DFT results

According to SCAN+rVV10, Ga2AlB2P5 (space group R3m, No. 160) has an E_f of -0.28 eV per atom.